Computed values

With dielectric-dependent range-separated hybrid r2SCAN, we obtain for Re on Hf's site beside a vacancy of S in free-standing monolayer 1T-HfS2 (remark: such values missed their lab check) an acceptor ionization energy (0/-1) of 2.28 eV, a (0/-1) charge transition level below the CBM of 0.77 eV and a position of the 0/-1 defect transition level relative to E_vac of -5.21 eV.
Calculations on the Ta interstitial in cubic ZnSe with DFT-HSE06 (remark: a lower state may be missing; spin-orbit coupling matters here, and is left out; less sure for a partly filled d or f shell; the host's gap may be too narrow; this method missed its lab check) yield a (+3/+2) charge transition level above the VBM of 0.40 eV, a (+3/+2) charge transition level below the CBM of 2.02 eV, a (+2/+1) charge transition level above the VBM of 2.04 eV and a (+2/+1) charge transition level below the CBM of 0.38 eV.
With DFT-r2SCAN, we obtain for a pair made of a substitutional Zn dopant and a lattice vacancy in diamond cubic Si (total magnetic moment 1 μB for q = -1 and 2 μB for q = -2, metastable configuration at q = -2) (remark: it has rearranged away from the named sites; the spin is unsure; one charge would lose its carrier to a band; this method missed its lab check) a (-1/-2) charge transition level above the VBM of 0.82 eV and a (-1/-2) charge transition level below the CBM of -0.05 eV.
With DFT-HSE06, we obtain for a substitutional Os dopant in diamond-cubic Ge (space group Fd-3m) (M_tot = 0 μ_B at q = 0, M_tot = 1 μ_B at q = -1) an acceptor ionization energy (0/-1) of 0.78 eV and a (0/-1) charge transition level below the CBM of 0.01 eV.
Calculations on C on O's site next to a vacancy of O in HfO2 (space group Pca21) (in its lowest form at each charge) with DFT-r2SCAN (remark: its two charges lie on unlike sites or axes; not checked against measurements) yield a (0/-2) charge transition level above the VBM of 3.69 eV, a pressure dependence of the (0/-2) level above EV, d(ET − EV)/dP of 4 meV/GPa and a pressure coefficient of the (0/-2) transition level relative to the conduction band, as depth below the CBM of 7 meV/GPa.
With DD-RSH-CAM, we obtain for the H interstitial in cubic SrTiO3 (space group Pm-3m) (remark: a lower state may be missing; this method missed its lab check) a (+1/0) charge transition level above the VBM of 3.93 eV and a donor ionization energy (+1/0) of 0.33 eV.
Calculations on a pair made of substitutional Al on the Hf site and the H interstitial in HfZrO4 (space group Pc) (alloy with ordered site occupancies, energetically preferred defect structure taken separately for each charge) with DFT-HSE06 (remark: not checked against measurements) yield a (0/-2) charge transition level above the VBM of 4.41 eV, a pressure dependence of the (0/-2) level above EV, d(ET − EV)/dP of 7 meV/GPa and a pressure coefficient of the (0/-2) transition level relative to the conduction band, as depth below the CBM of 4 meV/GPa.
Calculations on N on O's site in amorphous In-Zn oxide (In:Zn = 5:1) (at an O site originally bonded to In at 2.04 Å, In at 2.07 Å, In at 2.11 Å) with DFT-r2SCAN (remark: a learned potential made the glass; not checked against measurements, and a related check on crystals missed; one site in one model) yield a (+1/-1) charge transition level above the VBM of 1.00 eV.
Calculations on a B self-interstitial in zincblende BN (ground-state structure at each charge state q) with DFT-r2SCAN (remark: not checked against measurements) yield a (+3/+1) charge transition level above the VBM of 1.50 eV, a pressure dependence of the (+3/+1) level above EV, d(ET − EV)/dP of 9 meV/GPa and a pressure coefficient of the (+3/+1) transition level relative to the conduction band, as depth below the CBM of -6 meV/GPa.
Calculations on O on Cl's site in free-standing monolayer BiOCl with r2SCAN+rVV10 (remark: such values missed their lab check) yield an acceptor ionization energy (0/-1) of 0.76 eV, a (0/-1) charge transition level below the CBM of 2.44 eV and a position of the 0/-1 defect transition level relative to E_vac of -6.95 eV.
With rev-vdW-DF2, we obtain for single Sn adatom on a freestanding 1T-SnS2 monolayer (remark: such values missed their lab check) a (+2/+1) charge transition level above the VBM of 0.35 eV, a (+2/+1) charge transition level below the CBM of 1.14 eV and a position of the +2/+1 defect transition level relative to E_vac of -6.60 eV.
With r2SCAN+rVV10+SOC, we obtain for gold atom replacing tungsten in a free-standing 2H-WS2 monolayer (remark: such values missed their lab check) a (+1/0) charge transition level above the VBM of 0.16 eV, a donor ionization energy (+1/0) of 1.55 eV, a position of the +1/0 defect transition level relative to E_vac of -5.56 eV, an acceptor ionization energy (0/-1) of 1.13 eV, a (0/-1) charge transition level below the CBM of 0.58 eV and a position of the 0/-1 defect transition level relative to E_vac of -4.59 eV.